Calculated properties

monoclinic hafnium oxide (space group P21/c), complex of hafnium-site tantalum and hafnium-site yttrium, charge 0, atom: Y with 7 O at 2.16 to 2.33 Å, part of the defect; HSE06 ΔSCF on r2SCAN geometries (remark: such values missed their lab check, which had only other elements); Y 3d core-level binding energy shift relative to substitutional Y on the Hf site in charge state -1 0.31 eV